DFT results

the gas-phase reaction Sr(NEt2)2 → SrH(NEt2) + EtN=CHMe was studied in transition-state theory on PBE0-D3(BJ) (remark: not checked against measurements; the saddle lies below the separated products), where its log10 of the HPL rate constant k∞ in s⁻¹ at 200 °C equals 2.0.